Relaxed structures from a DFT study of these cases:
- tris(dimethylamino)silane adsorbed on a full inhibitor layer of (dimethylamino)trimethylsilane (bound by SiMe3(NMe2) + H* → SiC3H9* + C2H7N; 0.7 per nm²) on methylated amorphous SiO2 (a model of SiOCH), with 2.8 Si-CH3 and 1.4 OH per nm²
- the reaction O-[C3H9Si]* + SiH(NMe2)3 → O-SiH(NMe2)2* + [C3H9Si]NMe2 (SiH(NMe2)3 = tris(dimethylamino)silane) at a full inhibitor layer of (dimethylamino)trimethylsilane (bound by SiMe3(NMe2) + H* → SiC3H9* + C2H7N; 0.7 per nm²) on methylated amorphous SiO2 (a model of SiOCH), with 2.8 Si-CH3 and 1.4 OH per nm²
- the reaction O-H* + SiH(NMe2)3 → O-SiH(NMe2)2* + HNMe2 (SiH(NMe2)3 = tris(dimethylamino)silane) at a full inhibitor layer of (dimethylamino)trimethylsilane (bound by SiMe3(NMe2) + H* → SiC3H9* + C2H7N; 0.7 per nm²) on methylated amorphous SiO2 (a model of SiOCH), with 2.8 Si-CH3 and 1.4 OH per nm²

They can include metastable forms and reference structures, such as a clean host or a free molecule. Learned potentials proposed many of the starting structures, and made any amorphous part.

A slab (C13H47N3O56Si31), relaxed in r2SCAN+rVV10 with the first 34 atoms held:
150
Lattice="12.0481 0 0 -0.1842 12.0409 0 0 0 30" pbc="T T F"
H 6.495 8.504 6
H 1.397 2.37 6.221
H 5.891 4.253 6.189
H 11.44 11.547 6.236
O 0.269 11.591 6.618
O 0.771 2.226 6.933
O 8.161 3.645 7.092
H 10.633 4.226 7.212
Si 6.606 3.958 7.436
Si 6.571 8.685 7.449
Si 0.771 0.764 7.654
O 7.192 10.182 7.744
H 2.94 4.14 7.884
Si 9.444 3.98 8.027
O 5.941 2.668 8.148
O 7.549 7.546 8.092
O 5.076 8.57 8.086
O 2.237 0.405 8.21
O 6.488 5.182 8.481
O 9.145 0.083 8.704
O 11.695 0.874 8.784
O 9.067 5.368 8.81
O 3.884 10.753 8.875
O 9.703 2.679 8.951
Si 7.654 6.183 8.968
Si 7.948 10.878 9.001
Si 3.326 0.06 9.346
Si 10.2 1.178 9.301
Si 4.285 9.267 9.312
O 8.806 9.659 9.647
O 2.968 8.441 9.835
O 6.863 11.426 10.101
O 5.329 9.28 10.562
O 2.308 11.819 10.685
Si 3.015 4.296 9.332
O 3.001 5.89 9.478
O 4.473 1.164 9.663
Si 5.368 2.515 9.67
O 4.386 3.747 9.99
O 1.805 3.585 10.147
O 7.295 6.469 10.511
Si 2.846 7.026 10.585
O 6.539 2.628 10.809
O 10.326 1.085 10.903
Si 9.202 9.478 11.212
O 1.407 6.801 11.304
O 11.731 3.258 11.541
O 10.683 10.018 11.474
O 4.135 7.035 11.583
Si 1.303 3.311 11.664
O 9.016 7.964 11.716
Si 7.094 11.466 11.715
Si 10.474 2.328 11.93
O 9.048 3.152 11.874
Si 7.67 7.09 11.945
Si 4.969 8.403 11.92
Si 7.584 2.411 12.035
Si 2.003 0.293 12.133
O 7.937 0.846 12.06
O 8.175 10.349 12.097
O 1.969 1.927 12.219
O 0.311 11.831 12.325
O 6.409 7.965 12.519
O 1.696 4.573 12.635
O 5.864 11.273 12.747
Si 1.163 6.116 12.763
Si 11.437 10.6 12.777
O 3.981 9.251 12.874
O 7.995 5.946 13.012
O 0.29 9.355 13.277
O 2.729 11.614 13.264
O 10.775 1.811 13.417
O 11.706 6.111 13.372
O 7.078 2.755 13.539
H 9.242 3.891 13.737
O 1.934 7.162 13.758
O 10.398 11.228 13.87
Si 3.351 10.281 13.961
Si 1.135 8.476 14.346
Si 5.96 11.248 14.413
Si 10.335 0.689 14.496
O 9.187 4.288 14.617
Si 8.504 5.773 14.55
H 7.051 9.108 14.677
O 8.783 1 14.828
H 8.266 10.377 14.756
O 6.233 0.727 14.94
Si 7.391 1.859 14.905
Si 11.281 6.49 14.939
O 9.692 6.837 14.915
O 2.267 9.491 14.886
H 4.033 3.744 15.03
O 4.522 10.727 14.955
H 2.302 3.414 15.144
C 7.254 10.113 15.051
H 6.241 5.433 15.371
O 0.043 7.867 15.373
H 2.914 5.046 15.479
C 3.124 3.984 15.601
H 11.526 4.168 15.725
C 7.093 6.035 15.691
H 6.79 7.084 15.659
O 11.24 0.849 15.802
C 11.753 5.161 16.114
H 7.192 10.092 16.142
H 0.773 5.233 16.331
H 3.844 7.446 16.314
C 7.253 2.786 16.482
H 6.37 3.428 16.485
H 4.449 1.914 16.664
H 8.133 3.386 16.697
H 7.33 5.788 16.726
H 2.713 1.629 16.757
H 4.724 6.019 16.882
H 0.2 10.19 16.901
N 3.29 3.649 17.003
H 1.437 11.446 17.008
H 11.224 5.283 17.062
C 3.534 2.227 17.18
C 4.057 6.821 17.193
H 7.118 2.05 17.279
H 9.353 10.745 17.278
Si 11.39 0.334 17.372
C 0.5 11.091 17.443
H 1.701 8.015 17.51
H 8.943 0.28 17.812
N 2.841 6.266 17.752
H 4.596 7.448 17.919
C 9.587 11.614 17.898
H 0.648 2.333 17.989
H 3.628 1.982 18.238
H 10.99 2.565 18.349
Si 2.776 4.641 18.313
C 1.959 7.285 18.285
C 11.804 1.837 18.379
H 0.704 10.797 18.476
H 5.491 4.002 18.574
H 1.031 6.834 18.643
H 1.378 4.505 18.804
H 9.631 11.275 18.937
H 2.417 7.838 19.12
H 11.994 1.588 19.425
C 5.146 3.966 19.608
N 3.713 4.142 19.664
H 5.444 2.994 20.027
H 5.678 4.743 20.176
C 3.188 4.106 21.011
H 2.104 4.22 20.998
H 3.422 3.15 21.498
H 3.607 4.905 21.64

A slab (C13H47N3O56Si31), relaxed in r2SCAN+rVV10 with the first 34 atoms held:
150
Lattice="12.0481 0 0 -0.1842 12.0409 0 0 0 30" pbc="T T F"
H 6.495 8.504 6
H 1.397 2.37 6.221
H 5.891 4.253 6.189
H 11.44 11.547 6.235
O 0.269 11.591 6.618
O 0.771 2.226 6.933
O 8.161 3.645 7.092
H 10.633 4.226 7.212
Si 6.606 3.958 7.436
Si 6.571 8.685 7.449
Si 0.771 0.764 7.654
O 7.192 10.182 7.744
H 2.94 4.14 7.884
Si 9.444 3.98 8.027
O 5.941 2.668 8.148
O 7.549 7.546 8.092
O 5.076 8.57 8.086
O 2.237 0.405 8.21
O 6.488 5.182 8.481
O 9.145 0.083 8.704
O 11.695 0.874 8.784
O 9.067 5.368 8.81
O 3.884 10.753 8.875
O 9.703 2.679 8.951
Si 7.654 6.183 8.968
Si 7.948 10.878 9.001
Si 3.326 0.06 9.346
Si 10.2 1.178 9.301
Si 4.285 9.267 9.312
O 8.806 9.659 9.647
O 2.968 8.441 9.835
O 6.863 11.426 10.101
O 5.329 9.28 10.562
O 2.308 11.819 10.685
Si 3.014 4.3 9.331
O 3.007 5.894 9.473
O 4.472 1.164 9.662
Si 5.365 2.515 9.669
O 4.383 3.747 9.988
O 1.802 3.599 10.15
O 7.304 6.466 10.515
Si 2.848 7.026 10.584
O 6.533 2.628 10.811
O 10.324 1.084 10.902
Si 9.205 9.483 11.211
O 1.408 6.798 11.299
O 11.725 3.263 11.533
O 10.685 10.024 11.478
O 4.136 7.034 11.585
Si 1.296 3.317 11.665
O 9.022 7.969 11.715
Si 7.095 11.466 11.715
Si 10.466 2.335 11.919
O 9.04 3.158 11.854
Si 7.679 7.091 11.949
Si 4.972 8.402 11.92
Si 7.58 2.415 12.033
Si 2 0.296 12.13
O 7.929 0.848 12.065
O 8.182 10.353 12.098
O 1.961 1.929 12.211
O 0.312 11.83 12.333
O 6.412 7.961 12.52
O 1.684 4.575 12.643
O 5.867 11.256 12.744
Si 1.158 6.123 12.761
Si 11.429 10.605 12.787
O 3.977 9.248 12.872
O 8.024 5.958 13.021
O 0.265 9.354 13.301
O 2.731 11.619 13.257
O 10.755 1.823 13.407
O 11.7 6.126 13.372
O 7.091 2.771 13.539
H 9.236 3.872 13.729
O 1.931 7.173 13.751
O 10.392 11.24 13.878
Si 3.35 10.285 13.952
Si 1.132 8.478 14.355
Si 5.961 11.252 14.41
Si 10.334 0.705 14.497
O 9.202 4.268 14.609
Si 8.515 5.752 14.562
O 8.784 1.006 14.846
H 7.041 9.118 14.776
H 8.264 10.385 14.805
O 6.227 0.741 14.905
Si 7.391 1.867 14.904
O 2.26 9.506 14.884
O 4.52 10.731 14.945
Si 11.303 6.473 14.953
O 9.71 6.794 14.975
C 7.247 10.14 15.099
H 6.227 5.412 15.349
O 0.062 7.851 15.398
H 6.791 7.06 15.627
C 7.08 6.009 15.676
O 11.265 0.896 15.778
H 11.438 4.158 15.774
H 0.884 5.063 16.093
C 11.841 5.122 16.081
H 7.161 10.177 16.191
C 7.245 2.768 16.494
H 6.306 3.318 16.558
H 4.261 8.58 16.576
H 1.75 11.671 16.594
H 8.074 3.446 16.676
H 7.295 5.771 16.717
H 11.245 9.949 16.772
H 1.913 1.327 17.086
H 11.512 5.328 17.103
H 5.722 0.133 17.313
C 1.519 0.335 17.319
Si 11.709 0.332 17.27
H 7.234 2.013 17.284
H 3.878 7.031 17.355
H 5.535 7.647 17.388
C 4.486 7.942 17.442
H 9.742 10.664 17.355
C 10.827 10.661 17.489
H 4.249 11.071 17.773
H 7.947 9.119 18.061
H 2.431 9.576 18.14
H 8.06 7.361 18.207
C 5.087 11.647 18.16
H 1.891 0.05 18.306
H 9.911 1.558 18.442
H 11.39 2.518 18.375
H 7.777 11.924 18.405
C 11 1.509 18.526
H 11.031 10.278 18.492
N 4.233 8.606 18.703
C 8.022 8.301 18.776
N 6.058 10.774 18.797
H 4.882 0.371 18.852
H 2.229 8.005 18.929
C 2.838 8.919 18.922
H 8.981 8.397 19.304
C 7.226 11.499 19.256
H 11.242 1.203 19.546
Si 5.526 9.327 19.567
N 6.91 8.327 19.698
H 7.903 10.837 19.796
H 7.146 0.292 19.924
H 2.709 9.418 19.885
H 6.796 6.24 20.054
C 6.894 7.192 20.597
H 4.974 9.537 20.937
H 7.819 7.144 21.185
H 6.057 7.268 21.293

A slab (C13H47N3O56Si31), relaxed in r2SCAN+rVV10 with the first 34 atoms held:
150
Lattice="12.0481 0 0 -0.1842 12.0409 0 0 0 30" pbc="T T F"
H 6.495 8.504 6
H 1.397 2.37 6.221
H 5.891 4.253 6.189
H 11.44 11.547 6.235
O 0.269 11.591 6.618
O 0.771 2.226 6.933
O 8.161 3.645 7.092
H 10.633 4.226 7.212
Si 6.606 3.958 7.436
Si 6.571 8.685 7.449
Si 0.771 0.764 7.654
O 7.192 10.182 7.744
H 2.94 4.14 7.884
Si 9.444 3.98 8.027
O 5.941 2.668 8.148
O 7.549 7.546 8.092
O 5.076 8.57 8.086
O 2.237 0.405 8.21
O 6.488 5.182 8.481
O 9.145 0.083 8.704
O 11.695 0.874 8.784
O 9.067 5.368 8.81
O 3.884 10.753 8.875
O 9.703 2.679 8.951
Si 7.654 6.183 8.968
Si 7.948 10.878 9.001
Si 3.326 0.06 9.346
Si 10.2 1.178 9.301
Si 4.285 9.267 9.312
O 8.806 9.659 9.647
O 2.968 8.441 9.835
O 6.863 11.426 10.101
O 5.329 9.28 10.562
O 2.308 11.819 10.685
Si 3.017 4.297 9.329
O 3.018 5.892 9.469
O 4.475 1.162 9.662
Si 5.369 2.513 9.671
O 4.383 3.742 9.993
O 1.797 3.596 10.137
O 7.305 6.457 10.519
Si 2.849 7.024 10.578
O 6.539 2.627 10.812
O 10.327 1.09 10.905
Si 9.198 9.478 11.214
O 1.403 6.793 11.281
O 11.725 3.267 11.539
O 10.678 10.018 11.481
O 4.13 7.036 11.587
Si 1.296 3.316 11.654
O 9.016 7.964 11.719
Si 7.091 11.47 11.715
Si 10.473 2.331 11.935
O 9.045 3.154 11.883
Si 4.966 8.404 11.92
Si 7.581 2.411 12.04
Si 7.671 7.089 11.955
Si 1.996 0.293 12.128
O 7.941 0.847 12.059
O 8.168 10.347 12.097
O 1.96 1.926 12.197
O 0.309 11.824 12.328
O 6.405 7.964 12.516
O 1.698 4.575 12.625
Si 1.166 6.121 12.745
O 5.859 11.288 12.746
Si 11.428 10.599 12.787
O 3.983 9.259 12.874
O 7.992 5.97 13.05
O 0.268 9.35 13.3
O 2.726 11.619 13.26
O 10.786 1.814 13.42
O 11.714 6.114 13.361
O 7.064 2.752 13.54
H 9.218 3.904 13.728
O 1.943 7.175 13.727
O 10.391 11.234 13.876
Si 3.35 10.288 13.959
Si 1.142 8.473 14.348
Si 5.959 11.251 14.412
Si 10.338 0.697 14.504
O 9.184 4.286 14.615
Si 8.523 5.783 14.582
H 7.034 9.105 14.608
H 3.634 1.904 14.663
O 8.785 1.012 14.827
H 4.558 4.166 14.801
H 8.258 10.361 14.754
Si 7.391 1.867 14.913
H 1.965 2.447 14.928
Si 11.323 6.465 14.943
O 9.739 6.817 14.946
O 2.267 9.498 14.884
O 6.241 0.725 14.955
H 2.923 4.801 14.952
C 7.241 10.092 15.026
O 4.517 10.74 14.954
C 2.898 2.157 15.435
O 0.088 7.836 15.395
C 3.767 4.4 15.529
H 6.295 5.475 15.564
O 11.237 0.85 15.818
H 11.445 4.142 15.754
C 7.173 6.078 15.787
H 6.883 7.13 15.754
H 2.702 1.255 16.016
H 0.886 5.041 16.095
C 11.843 5.107 16.069
H 7.168 10.025 16.114
H 4.126 5.185 16.196
N 3.406 3.219 16.286
C 7.255 2.785 16.493
H 6.306 3.321 16.553
H 8.078 3.473 16.664
H 7.5 5.857 16.804
H 9.962 10.137 16.825
H 1.022 10.904 16.885
H 11.508 5.301 17.091
H 4.83 1.209 17.151
H 7.251 2.036 17.29
H 8.784 11.362 17.319
Si 11.266 0.25 17.37
C 9.781 10.963 17.519
C 0.721 11.586 17.684
H 1.659 0.332 17.767
Si 3.021 3.291 17.959
C 4.505 0.9 18.143
H 3.506 6.659 18.055
H 3.944 11.911 18.073
H 1.568 3.476 18.243
H 9.879 2.061 18.316
H 5.723 5.31 18.314
H 11.597 2.478 18.375
C 10.88 1.666 18.511
H 9.775 10.548 18.531
N 3.481 1.791 18.643
H 2.027 5.838 18.583
H 0.73 11.019 18.62
N 3.744 4.651 18.715
H 5.385 0.883 18.806
C 3.095 5.942 18.783
H 5.575 3.685 19.008
C 5.155 4.693 19.026
H 10.919 1.357 19.559
H 3.212 6.384 19.781
H 2.667 0.417 20.016
C 3.026 1.454 19.976
H 5.321 5.111 20.028
H 2.203 2.107 20.273
H 3.827 1.558 20.722

A slab (C7H28O56Si30), relaxed in r2SCAN+rVV10 with the first 34 atoms held:
121
Lattice="12.0481 0 0 -0.1842 12.0409 0 0 0 27.5" pbc="T T F"
H 6.495 8.504 6
H 1.397 2.37 6.221
H 5.891 4.253 6.189
H 11.44 11.547 6.235
O 0.269 11.591 6.618
O 0.771 2.226 6.933
O 8.161 3.645 7.092
H 10.633 4.226 7.212
Si 6.606 3.958 7.436
Si 6.571 8.685 7.449
Si 0.771 0.764 7.654
O 7.192 10.182 7.743
H 2.94 4.14 7.884
Si 9.444 3.98 8.027
O 5.941 2.668 8.148
O 7.549 7.546 8.092
O 5.076 8.57 8.086
O 2.237 0.405 8.21
O 6.488 5.182 8.481
O 9.145 0.083 8.704
O 11.695 0.874 8.784
O 9.067 5.368 8.81
O 3.884 10.753 8.875
O 9.703 2.679 8.951
Si 7.654 6.183 8.968
Si 7.948 10.878 9
Si 3.326 0.06 9.347
Si 10.2 1.178 9.301
Si 4.285 9.267 9.312
O 8.806 9.659 9.647
O 2.968 8.441 9.835
O 6.863 11.426 10.101
O 5.329 9.28 10.562
O 2.308 11.819 10.685
Si 3.017 4.299 9.331
O 3.01 5.893 9.471
O 4.473 1.164 9.662
Si 5.368 2.514 9.671
O 4.386 3.747 9.989
O 1.804 3.597 10.149
O 7.305 6.461 10.517
Si 2.847 7.025 10.582
O 6.534 2.623 10.815
O 10.325 1.088 10.903
Si 9.202 9.479 11.212
O 1.405 6.795 11.293
O 11.725 3.266 11.532
O 10.682 10.022 11.475
O 4.132 7.034 11.586
Si 1.297 3.316 11.664
O 9.018 7.966 11.719
Si 7.094 11.467 11.715
Si 10.467 2.338 11.921
O 9.039 3.158 11.866
Si 4.967 8.403 11.918
Si 7.581 2.409 12.039
Si 7.672 7.091 11.952
Si 2.003 0.295 12.132
O 7.94 0.844 12.063
O 8.175 10.348 12.096
O 1.962 1.929 12.212
O 0.314 11.83 12.328
O 6.407 7.964 12.516
O 1.684 4.575 12.642
O 5.864 11.271 12.745
Si 1.156 6.121 12.755
Si 11.433 10.604 12.78
O 3.977 9.253 12.869
O 7.999 5.965 13.038
O 0.272 9.354 13.288
O 2.733 11.619 13.261
O 10.766 1.824 13.408
O 11.697 6.127 13.363
O 7.085 2.749 13.547
H 9.215 3.892 13.747
O 1.93 7.17 13.745
O 10.397 11.238 13.872
Si 3.353 10.284 13.957
Si 1.134 8.478 14.347
Si 5.967 11.241 14.411
Si 10.344 0.703 14.493
O 9.171 4.284 14.629
Si 8.501 5.776 14.578
H 7.076 9.106 14.641
O 8.797 1.005 14.848
H 8.276 10.386 14.755
O 6.245 0.717 14.943
Si 7.397 1.855 14.915
Si 11.3 6.483 14.941
O 2.263 9.5 14.881
O 4.528 10.719 14.95
O 9.709 6.814 14.959
C 7.265 10.105 15.037
H 6.234 5.462 15.448
O 0.06 7.858 15.387
C 7.103 6.055 15.735
H 6.816 7.108 15.703
O 11.278 0.883 15.777
H 11.43 4.166 15.76
H 0.87 5.074 16.098
C 11.826 5.131 16.073
H 7.2 10.059 16.127
C 7.256 2.763 16.503
H 6.342 3.355 16.546
H 8.109 3.405 16.702
H 7.366 5.815 16.766
H 1.28 10.988 16.848
H 10.365 10.122 16.872
H 1.901 0.628 17.15
H 11.485 5.332 17.092
Si 11.509 0.323 17.32
H 7.192 2.006 17.289
H 9.133 11.23 17.488
C 1.057 11.859 17.468
C 10.177 10.922 17.594
H 10.076 2.067 18.329
H 11.763 2.584 18.28
C 11.107 1.731 18.469
H 1.312 11.604 18.499
H 10.298 10.502 18.595
H 11.226 1.443 19.516

A slab (C7H28O56Si30), relaxed in r2SCAN+rVV10 with the first 34 atoms held:
121
Lattice="12.0481 0 0 -0.1842 12.0409 0 0 0 27.5" pbc="T T F"
H 6.495 8.504 6
H 1.397 2.37 6.221
H 5.891 4.253 6.189
H 11.44 11.547 6.235
O 0.269 11.591 6.618
O 0.771 2.226 6.933
O 8.161 3.645 7.092
H 10.633 4.226 7.212
Si 6.606 3.958 7.436
Si 6.571 8.685 7.449
Si 0.771 0.764 7.654
O 7.192 10.182 7.743
H 2.94 4.14 7.884
Si 9.444 3.98 8.027
O 5.941 2.668 8.148
O 7.549 7.546 8.092
O 5.076 8.57 8.086
O 2.237 0.405 8.21
O 6.488 5.182 8.481
O 9.145 0.083 8.704
O 11.695 0.874 8.784
O 9.067 5.368 8.81
O 3.884 10.753 8.875
O 9.703 2.679 8.951
Si 7.654 6.183 8.968
Si 7.948 10.878 9
Si 3.326 0.06 9.347
Si 10.2 1.178 9.301
Si 4.285 9.267 9.312
O 8.806 9.659 9.647
O 2.968 8.441 9.835
O 6.863 11.426 10.101
O 5.329 9.28 10.562
O 2.308 11.819 10.685
Si 3.017 4.298 9.331
O 3.013 5.893 9.469
O 4.473 1.164 9.662
Si 5.367 2.514 9.67
O 4.386 3.746 9.99
O 1.805 3.598 10.15
O 7.306 6.461 10.517
Si 2.848 7.024 10.58
O 6.535 2.624 10.812
O 10.325 1.088 10.903
Si 9.202 9.48 11.212
O 1.405 6.792 11.288
O 11.726 3.265 11.534
O 10.68 10.026 11.476
O 4.133 7.034 11.585
Si 1.297 3.316 11.664
O 9.019 7.967 11.719
Si 7.093 11.467 11.715
Si 10.468 2.337 11.924
O 9.04 3.157 11.869
Si 4.968 8.402 11.918
Si 7.58 2.41 12.037
Si 7.674 7.091 11.952
Si 2.004 0.294 12.132
O 7.938 0.845 12.063
O 8.174 10.348 12.097
O 1.962 1.929 12.213
O 0.315 11.829 12.333
O 6.408 7.963 12.516
O 1.683 4.575 12.643
O 5.863 11.272 12.744
Si 1.155 6.121 12.752
Si 11.431 10.605 12.783
O 3.978 9.251 12.869
O 8.004 5.966 13.038
O 0.266 9.352 13.293
O 2.736 11.619 13.261
O 10.767 1.824 13.411
O 11.696 6.128 13.359
O 7.078 2.753 13.542
O 1.929 7.17 13.741
H 9.214 3.889 13.755
O 10.395 11.241 13.875
Si 3.353 10.283 13.957
Si 1.133 8.477 14.346
Si 5.964 11.244 14.41
Si 10.336 0.704 14.495
O 9.164 4.282 14.636
Si 8.501 5.776 14.579
H 7.078 9.114 14.651
O 8.787 1.01 14.84
H 8.275 10.398 14.751
O 6.236 0.721 14.941
Si 7.388 1.859 14.91
Si 11.303 6.479 14.94
O 2.263 9.497 14.878
O 9.712 6.809 14.963
C 7.266 10.115 15.041
O 4.528 10.718 14.951
H 6.225 5.485 15.429
O 0.065 7.851 15.39
H 11.463 4.154 15.722
C 7.099 6.064 15.73
H 6.826 7.121 15.705
O 11.255 0.88 15.79
H 0.879 5.084 16.099
C 11.835 5.12 16.059
H 7.206 10.078 16.131
C 7.247 2.77 16.497
H 6.351 3.389 16.524
H 8.115 3.39 16.706
H 7.35 5.811 16.76
H 0.753 10.583 16.929
H 11.475 5.293 17.076
H 9.757 10.45 17.141
H 1.803 0.056 17.179
H 7.149 2.019 17.285
Si 11.406 0.391 17.366
C 0.772 11.499 17.522
H 8.824 11.866 17.641
C 9.771 11.338 17.78
H 0.185 2.59 18.124
H 10.479 2.488 18.289
C 11.411 1.93 18.411
H 0.962 11.215 18.56
H 9.814 10.997 18.818
H 11.524 1.693 19.471

A slab (C7H28O56Si30), relaxed in r2SCAN+rVV10 with the first 34 atoms held:
121
Lattice="12.0481 0 0 -0.1842 12.0409 0 0 0 27.5" pbc="T T F"
H 6.495 8.504 6
H 1.397 2.37 6.221
H 5.891 4.253 6.189
H 11.44 11.547 6.235
O 0.269 11.591 6.618
O 0.771 2.226 6.933
O 8.161 3.645 7.092
H 10.633 4.226 7.212
Si 6.606 3.958 7.436
Si 6.571 8.685 7.449
Si 0.771 0.764 7.654
O 7.192 10.182 7.743
H 2.94 4.14 7.884
Si 9.444 3.98 8.027
O 5.941 2.668 8.148
O 7.549 7.546 8.092
O 5.076 8.57 8.086
O 2.237 0.405 8.21
O 6.488 5.182 8.481
O 9.145 0.083 8.704
O 11.695 0.874 8.784
O 9.067 5.368 8.81
O 3.884 10.753 8.875
O 9.703 2.679 8.951
Si 7.654 6.183 8.968
Si 7.948 10.878 9
Si 3.326 0.06 9.347
Si 10.2 1.178 9.301
Si 4.285 9.267 9.312
O 8.806 9.659 9.647
O 2.968 8.441 9.835
O 6.863 11.426 10.101
O 5.329 9.28 10.562
O 2.308 11.819 10.685
Si 3.011 4.297 9.327
O 3.019 5.894 9.452
O 4.468 1.164 9.658
Si 5.36 2.515 9.664
O 4.376 3.744 9.987
O 1.795 3.607 10.15
O 7.312 6.459 10.518
Si 2.857 7.019 10.566
O 6.52 2.623 10.799
O 10.33 1.102 10.905
Si 9.186 9.488 11.221
O 1.409 6.789 11.264
O 11.715 3.283 11.535
O 10.656 10.049 11.514
O 4.138 7.025 11.575
Si 1.283 3.317 11.661
O 9.015 7.972 11.732
Si 7.084 11.485 11.714
O 9.011 3.172 11.779
Si 10.431 2.376 11.914
Si 4.979 8.39 11.915
Si 7.574 2.439 12.019
Si 7.686 7.069 11.957
Si 1.998 0.295 12.128
O 7.918 0.863 12.075
O 8.155 10.356 12.101
O 1.953 1.93 12.211
O 0.311 11.835 12.351
O 6.412 7.934 12.523
O 1.677 4.576 12.644
Si 1.156 6.126 12.724
O 5.843 11.275 12.731
Si 11.405 10.635 12.817
O 3.99 9.232 12.875
O 8.037 5.924 13.023
O 2.734 11.602 13.247
O 11.688 6.148 13.313
O 0.225 9.373 13.34
O 10.733 1.857 13.403
O 7.033 2.799 13.506
O 1.918 7.18 13.717
Si 3.358 10.271 13.949
O 10.397 11.293 13.925
Si 1.125 8.477 14.345
Si 5.946 11.279 14.395
Si 10.287 0.766 14.504
Si 8.486 5.733 14.571
O 9.089 4.209 14.672
H 7.072 9.163 14.691
H 8.269 10.45 14.729
O 8.734 1.062 14.831
O 6.188 0.765 14.894
Si 7.336 1.914 14.871
Si 11.312 6.461 14.895
O 2.263 9.491 14.875
O 4.522 10.724 14.947
O 9.718 6.74 14.97
C 7.266 10.177 15.044
H 2.123 0.638 15.353
H 9.739 4.039 15.357
H 6.186 5.489 15.358
O 0.069 7.814 15.388
H 11.742 4.078 15.472
H 6.769 7.139 15.563
C 7.047 6.088 15.659
O 11.124 1.021 15.841
H 1.902 2.265 15.99
C 11.87 5.049 15.958
H 7.223 10.176 16.136
H 0.889 5.158 16.166
C 1.888 1.204 16.256
C 7.11 2.787 16.477
H 6.175 3.349 16.48
H 0.084 10.325 16.502
H 7.258 5.892 16.711
H 7.916 3.455 16.765
H 11.357 5.039 16.923
Si 0.243 0.713 16.968
H 2.7 1.027 16.966
H 7.02 2.007 17.236
C -0.005 10.946 17.395
H 11.097 10.688 17.878
H 0.806 10.664 18.07
H 11.881 2.819 18.201
C 11.883 1.757 18.455
H 10.899 1.504 18.858
H 0.567 1.61 19.252

A slab (C13H47N3O56Si31), relaxed in r2SCAN+rVV10 with the first 34 atoms held:
150
Lattice="12.0481 0 0 -0.1842 12.0409 0 0 0 30" pbc="T T F"
H 6.495 8.504 6
H 1.397 2.37 6.221
H 5.891 4.253 6.189
H 11.44 11.547 6.235
O 0.269 11.591 6.618
O 0.771 2.226 6.933
O 8.161 3.645 7.092
H 10.633 4.226 7.212
Si 6.606 3.958 7.436
Si 6.571 8.685 7.449
Si 0.771 0.764 7.654
O 7.192 10.182 7.744
H 2.94 4.14 7.884
Si 9.444 3.98 8.027
O 5.941 2.668 8.148
O 7.549 7.546 8.092
O 5.076 8.57 8.086
O 2.237 0.405 8.21
O 6.488 5.182 8.481
O 9.145 0.083 8.704
O 11.695 0.874 8.784
O 9.067 5.368 8.81
O 3.884 10.753 8.875
O 9.703 2.679 8.951
Si 7.654 6.183 8.968
Si 7.948 10.878 9.001
Si 3.326 0.06 9.346
Si 10.2 1.178 9.301
Si 4.285 9.267 9.312
O 8.806 9.659 9.647
O 2.968 8.441 9.835
O 6.863 11.426 10.101
O 5.329 9.28 10.562
O 2.308 11.819 10.685
Si 3.029 4.29 9.322
O 3.054 5.886 9.451
O 4.475 1.159 9.663
Si 5.371 2.51 9.664
O 4.387 3.736 9.995
O 1.81 3.575 10.12
O 7.326 6.369 10.552
Si 2.869 7.015 10.557
O 6.555 2.639 10.772
O 10.358 1.095 10.905
O 1.41 6.762 11.227
Si 9.185 9.472 11.206
O 10.668 9.994 11.498
Si 1.33 3.294 11.642
O 11.762 3.267 11.559
O 4.128 7.044 11.589
O 9.011 7.939 11.629
O 9.077 3.187 11.738
Si 7.095 11.495 11.727
Si 10.475 2.362 11.917
Si 4.987 8.398 11.926
O 7.943 0.881 12.035
Si 7.633 2.464 11.969
Si 7.699 7.049 11.97
Si 1.963 0.271 12.115
O 8.16 10.349 12.093
O 1.967 1.902 12.206
O 0.271 11.819 12.316
O 6.426 7.942 12.497
O 1.785 4.551 12.595
Si 1.203 6.077 12.681
Si 11.392 10.603 12.801
O 5.892 11.324 12.805
O 4.045 9.246 12.93
O 8.098 6.095 13.215
O 2.65 11.542 13.231
O 11.748 6 13.289
O 10.726 1.853 13.427
O 0.205 9.355 13.377
O 7.161 2.88 13.458
O 1.93 7.159 13.669
O 10.353 11.262 13.868
H 10.074 8.424 13.966
H 8.437 9.058 13.99
Si 3.314 10.259 13.964
Si 1.097 8.406 14.343
Si 10.26 0.714 14.483
C 9.135 8.422 14.518
Si 5.849 11.445 14.47
Si 8.601 6.683 14.675
O 8.699 1.004 14.772
Si 7.377 1.981 14.819
O 6.104 0.973 14.872
H 1.431 2.322 14.92
Si 11.527 6.133 14.927
O 2.244 9.423 14.878
O 4.396 10.896 14.955
O 9.95 5.893 15.186
H 2.377 0.897 15.334
O 0.056 7.647 15.347
H 8.077 10.628 15.262
H 9.312 8.854 15.505
H 6.801 9.412 15.461
C 7.028 10.479 15.474
H 1.483 4.89 15.643
H 0.026 3.887 15.67
C 1.778 1.709 15.752
O 7.466 6.437 15.785
O 11.085 0.825 15.852
C 0.417 4.882 15.88
H 8.284 3.766 16.202
H 4.015 7.338 16.201
C 7.475 3.04 16.3
H 2.452 2.325 16.353
H 6.544 3.583 16.457
H 6.856 10.829 16.497
H 5.388 5.388 16.621
H 4.285 9.048 16.564
H 0.865 10.67 16.71
Si 0.386 1.028 16.791
H 10.425 10.383 16.928
H 0.312 5.073 16.95
C 4.293 8.041 16.989
Si 6.455 6.321 17.062
H 7.673 2.427 17.182
H 9.235 5.571 17.456
N 5.6 7.717 17.528
N 9.688 10.017 17.52
C 0.753 11.431 17.488
H 10.601 8.139 17.574
H 11.432 3.051 17.841
H 3.517 8.003 17.768
H 8.925 11.943 17.775
H 1.741 11.556 17.942
C 11.92 2.142 18.194
H 6.069 9.675 18.153
C 10.178 8.872 18.263
H 0.084 11.046 18.259
C 8.761 5.383 18.418
N 7.384 5.821 18.407
C 9.192 11.074 18.379
C 6.039 8.65 18.541
H 8.845 4.31 18.64
H 11.214 1.618 18.843
H 0.73 2.436 18.805
H 9.344 8.4 18.789
H 7.038 8.387 18.89
H 8.295 10.728 18.9
H 10.947 9.123 19.015
H 9.916 11.395 19.149
H 9.331 5.92 19.189
H 5.359 8.645 19.406
H 5.679 5.932 19.625
C 6.717 5.598 19.674
H 6.72 4.533 19.948
H 7.211 6.15 20.485
